First-principles data

Within HSE06, a $\mathrm{O_{As}}$-$\mathrm{C_{As}}$ pair in zinc-blende AlAs (F$\bar{4}$3m, #216) (minimum-energy configuration at every charge state) (remark: the pair may not be bound; not checked against measurements) is found to have an E(0/2-) - E$_{VBM}$ of 1.81 eV, a ∂(ε(0/-2) − E$_{VBM}$)/∂P of -13 meV/GPa and a pressure coefficient of E$_{C}$ − ε(0/-2) of -8 meV/GPa.
Within HSE06, a $\mathrm{V_{C}}$-$\mathrm{Cl_{C}}$ pair in 4H-SiC (minimum-energy configuration at every charge state) (remark: its two charges lie on unlike sites or axes; not checked against measurements) is found to have an E(3+/2+) - E$_{VBM}$ of 1.05 eV, a ∂(ε(+3/+2) − E$_{VBM}$)/∂P of -7 meV/GPa and a pressure coefficient of E$_{C}$ − ε(+3/+2) of 9 meV/GPa.
Within DD-r2SCAN, the point defect $\mathrm{Ga_{Hf}}$ in HfZrO$_{4}$ (Pc, #7) (total magnetization (μB): 2 for q = +1, 1 for q = 0, metastable minimum for q = +1) (remark: the same atoms are lower as another defect; the host itself traps this carrier about as well) is found to have an E(1+/0) - E$_{VBM}$ of 0.88 eV and an E$_{CBM}$ - E(1+/0) of 5.46 eV.
La on Si's site in Si2ON2 (Cmc21) was studied in r2SCAN with HSE06 band edges (remark: less sure for a partly filled d or f shell; an unsure finite-size correction; a charge may not be stable; the host's gap may be too narrow; this method missed its lab check), where its E(2-/3-) - E$_{VBM}$ equals 6.23 eV and its E$_{CBM}$ - E(2-/3-) equals 0.39 eV.
Within r2SCAN with HSE06 band edges, the point defect $\mathrm{Fe_{i}}$ in t-ZrO$_{2}$ (remark: a lower state may be missing; less sure for a partly filled d or f shell; the host's gap may be too narrow) is found to have an E(1+/0) - E$_{VBM}$ of 4.83 eV and an E$_{CBM}$ - E(1+/0) of 0.88 eV.
The point defect $\mathrm{Rh_{Si}}$ in β-Si$_{3}$N$_{4}$ (minimum-energy configuration at every charge state) was studied in r²SCAN (remark: not checked against measurements), where its E(0/1-) - E$_{VBM}$ equals 1.72 eV, its ∂(ε(0/-1) − E$_{VBM}$)/∂P equals 17 meV/GPa and its pressure coefficient of E$_{C}$ − ε(0/-1) equals -3 meV/GPa.
Within r2SCAN+rVV10 with spin–orbit coupling, a vacancy at a Ge site in free-standing monolayer puckered GeSe (remark: one charge is never the lowest in HSE06 (negative U); such values missed their lab check) is found to have an E(0/1-) - E$_{VBM}$ of 0.74 eV, an E$_{CBM}$ - E(0/1-) of 0.83 eV and a Fermi-level position of the 0/-1 charge-state transition, with the vacuum level as zero of -4.23 eV.
In substituting for Se in free-standing monolayer 2H-WSe$_{2}$ was studied in dielectric-dependent range-separated hybrid r2SCAN (remark: such values missed their lab check), where its E(1+/0) - E$_{VBM}$ equals 0.88 eV, its E$_{CBM}$ - E(1+/0) equals 1.70 eV, its Fermi-level position of the +1/0 charge-state transition, with the vacuum level as zero equals -4.89 eV, its E(0/1-) - E$_{VBM}$ equals 1.86 eV, its E$_{CBM}$ - E(0/1-) equals 0.72 eV and its Fermi-level position of the 0/-1 charge-state transition, with the vacuum level as zero equals -3.91 eV.
A $\mathrm{V_{O}}$-$\mathrm{V_{In}}$ pair in InGaZnO$_{4}$ (P2/m, #10) (cation-ordered, In site with 6 O neighbours (mean 2.19 Å) and O site with 3 In + 1 Zn neighbours (mean 2.12 Å), moment 1 μB in charge state +2 and 2 μB in charge state +1, metastable configuration at charge +1) was studied in DD-r2SCAN (remark: one charge is never the lowest (negative U)), where its E(2+/1+) - E$_{VBM}$ equals 3.61 eV and its E$_{CBM}$ - E(2+/1+) equals 0.47 eV.
N-doped amorphous In-Zn-O (one N_O, In:Zn = 1:1) (at an O site with original bond lengths of 1.87 and 1.95 Å (Zn–O) and 2.03 Å (In–O)) was studied in HSE06 (remark: a learned potential made the glass; not checked against measurements, and a related check on crystals missed; one site in one model), where its E(1+/1-) - E$_{VBM}$ equals 1.67 eV.
Within HSE06, the point defect $\mathrm{Ir_{In}}$ in zinc-blende InP (spin magnetic moments of 2 and 3 μB in charge states 0 and -1, respectively) (remark: the spin is unsure) is found to have an E(0/1-) - E$_{VBM}$ of 1.03 eV and an E$_{CBM}$ - E(0/1-) of 0.32 eV.
Within G0W0 from r2SCAN + r2SCAN relaxation energies, As on Al's site in wurtzite AlN (P63mc) (remark: the host's gap may be too narrow; not converged with the cell's size; not checked against measurements) is found to have an E(2+/0) - E$_{VBM}$ of 3.54 eV.